Ru(0001), with a quarter layer of O in hcp hollows (2×2), C atom (bonded to H and 2 C, and to Ru of the surface; one of 4 alike) of intact adsorbed benzaldehyde, coverage 0.99 per nm²
functional: RPBE ΔSCF on r2SCAN+rVV10 geometries
remark: its lab check passed, but had no case like this; a bond of the surface opens
C 1s core-electron binding energy (CEBE) from EF on a scale anchored to one measured line: 283.95 eV

SiH4* + Cl* → SiH3* + HCl* on Si-terminated RhSi(011) (MnP-type, b < a < c)
functional: harmonic transition-state theory on RPBE//rev-vdW-DF2
log10 of the forward rate constant in s⁻¹ at 200 °C, per site at unit coverages: -0.9
log10 of the forward rate constant in s⁻¹ at 300 °C, per site at unit coverages: 1.6
log10 of the forward rate constant in s⁻¹ at 400 °C, per site at unit coverages: 3.4
log10 kb (s⁻¹ per site, unit coverages) at 300 °C: 4.3